cubic GdCr2Al20 in Fd-3m was studied in r²SCAN, where its bulk modulus equals 92 GPa.
Within r²SCAN, monoclinic Ce2TaMoN6 in P2_1/c is found to have a colour CIELAB (L*) of 72, a colour CIELAB (a*) of -1, a colour CIELAB (b*) of 4 and a colour CIELAB (C*) of 4.
Within r²SCAN, HfTi2Ni3PdAs4 in Pm is found to have an elastic constant (C11) of 210 GPa, an elastic constant (C12) of 105 GPa, an elastic constant (C13) of 92.6 GPa, an elastic constant (C22) of 226 GPa, an elastic constant (C23) of 113 GPa and an elastic constant (C33) of 271 GPa.
Within r2SCAN+SOC, trigonal V4Sn2CN in P-3m1 is found to have a magnetic anisotropy constant of 0.31 MJ/m³ and a magnetic anisotropy energy of 0.052 meV per magnetic atom.
hexagonal CaNi6P4 in P-6m2 was studied in r²SCAN, where its interband ε2 (0.5 eV) equals 89, its interband ε2 (0.75 eV) equals 48, its interband ε2 (1 eV) equals 34, its interband ε2 (1.25 eV) equals 22, its interband ε2 (1.5 eV) equals 17 and its interband ε2 (2 eV) equals 13.
Ca2Zn6Ga in P-3m1 was studied in r²SCAN, where its formation energy equals -0.28 eV per atom.
Within r2SCAN+rVV10, rhombohedral Y8AuAs3Te4 in R-3m is found to have a states at the Fermi level of 0.43 per eV per atom.
cubic V6NiAu in Pm-3 was studied in r²SCAN, where its states at the Fermi level equals 0.98 per eV per atom.